formula & symmetry & case & method & remark & result \\
\hline
MoCuAl & No. 129 & - & DFT-r2SCAN & - & cell volume per atom 14 Å³/atom \\
Y2TeSeF2 & No. 12 & +1% biaxial strain in the (010) plane & TM & - & calculated E_g 0.9 eV \\
Mn5Mo & C2/m & - & r2SCAN+rVV10 & doubtful & cell volume per atom 14 Å³/atom \\
PbSnZn2Te4 & No. 12 & - & DFT-HSE06 & - & K_0 49 GPa \\
FrAgCu2Se2 & C2/m & - & r2SCAN+D3(BJ) & - & ε(0) 7 \\
Sr4PN3 & No. 8 & - & DFT-HSE06 & - & enthalpy of formation -0.5 eV atom⁻¹ \\
Ag2CuTaTe4 & No. 111 & - & r2SCAN+D3(BJ)-ATM & without LO-TO splitting & highest optical phonon frequency at Γ 210 cm-1 \\
Pt2Mo-type MoNi2 & - & - & DFT-HSE06 & - & cell volume per atom 12 Å³/atom \\
PdSn & No. 198 & - & DFT-PBEsol & - & average DOS within approximately ±0.2 eV of the Fermi level 0.303 states/eV per atom \\
CaHfF6 & Fm-3m & - & DFT-HSE06 & - & cell volume per atom 19 Å³/atom \\
Hg3ZnSe2Te2 & No. 38 & on the lattice of Cd3ZnSe2Te2 & DFT-PBEsol & - & calculated E_g 0.0 eV \\
LaY2HfO & No. 123 & - & SCAN & - & average DOS within approximately ±0.2 eV of the Fermi level 0.996 states/eV per atom \\
LiH3SO & C2/m & - & r2SCAN+D3(BJ) & - & cell volume per atom 11 Å³/atom \\
AlBN2 & No. 8 & +1.5% biaxial strain in the (001) plane & r2SCAN+rVV10 & - & cell volume per atom 9 Å³/atom \\
C40 CrSi2 & P6222 & -3.6% uniaxial strain along [0001], other dimensions held & DFT-r2SCAN & - & E_strained − E_unstrained 23.96 meV atom⁻¹; σ_uniaxial (tensile > 0) -19.39 GPa \\
BaScSe2F & No. 123 & - & PET-MAD-S 1.6 (machine-learned potential) & without LO-TO splitting & highest optical phonon frequency at Γ 342 cm-1 \\